First-principles data

r²SCAN+rVV10 run on α-cristobalite SiO2(101) with 4.9 single silanols per nm², band of the rock of CH3 bonded to Al (the lower in wavenumber of 2 such; 2 modes per cell) at the reacting site after the step Hf-O-H* + AlMe3 → Hf-O-AlMe2* + CH4 (earlier: HfCl4 binds at O-H and loses Cl as HCl, then H2O replaces the grafted group's Cl with OH, releasing HCl (three times)), 1.6 nm² cell (remark: such values missed their lab check in r2SCAN+rVV10; the product may have lower forms) finished: ω_harm (lowest mode of the band) = 603 cm⁻¹, highest harmonic normal-mode frequency within the band = 610 cm⁻¹